{"compound": "CaSi₄Y₂Zn₄", "space_group": "Immm, no. 71", "method": "r²SCAN", "n(Y 4d) per atom summed over filled states": 2.4, "band center ε_4d − E_F of occupied Y states [eV]": -2.56, "n(Zn 3d) per atom summed over filled states": 9.9, "band center ε_3d − E_F of occupied Zn states [eV]": -8.05, "n(Si 3p) per atom summed over filled states": 3.7, "band center ε_3p − E_F of occupied Si states [eV]": -3.25}
{"compound": "Br₃Cl₄Cs₃Sn₂", "space_group": "Immm, no. 71", "method": "r²SCAN+rVV10", "conduction-band effective mass [m_0]": 0.20}
{"compound": "KCa2PuBr8", "space_group": "P2/m", "method": "r²SCAN+rVV10", "electron effective mass along [101] [m_0]": 13}
{"compound": "Mg2TiTaN4", "space_group": "P2/m", "method": "r²SCAN", "electric field gradient V_zz at Ti [×10²¹ V/m²]": -1.10, "asymmetry parameter of the electric field gradient at Ti": 0.51, "absolute value of the nuclear quadrupole coupling constant of titanium [MHz]": 6.57, "highest-frequency Ti NQR line [MHz]": 1.37, "electric field gradient V_zz at Ta [×10²¹ V/m²]": -5.28, "asymmetry parameter of the electric field gradient at Ta": 0.75}
{"compound": "Br₂FRb", "space_group": "P4/mmm, no. 123", "method": "HSE06", "calculated lowest direct bandgap [eV]": 2.89, "calculated band gap including spin-orbit coupling [eV]": 2.71}
{"compound": "Al₂Rh", "space_group": "I4/mmm, no. 139", "method": "r²SCAN", "PDOS(E_F) of rhodium 4d orbitals per eV per atom of Rh": 0.44, "PDOS(E_F) of aluminum 3p orbitals per eV per atom of Al": 0.14}
{"compound": "C₈H₉NO₂", "space_group": "P2₁/c, no. 14", "method": "r²SCAN with spin–orbit coupling", "r²SCAN bandgap including SOC [eV]": 3.04}
{"compound": "UNpO5", "space_group": "C2/c", "method": "r²SCAN shifted to the HSE06 gap", "n(589 nm) for E ⊥ bc": 2.12, "RI at 589 nm (along c)": 2.14, "refractive index n along [010] at λ = 589 nm": 2.25}